DFT results

When a Ga$_{4}$Sm$_{9}$(001) slab in #87 (terminated by Ga4Sm9 over Ga4Sm9) is calculated with r2SCAN, the work function φ is 3.28 eV.
We ran r2SCAN on a Ba$_{3}$Fe$_{2}$O$_{9}$Pt(100) slab in #12 (terminated by Fe over Ba$_{2}$O$_{6}$) and found that its work function φ is 4.72 eV.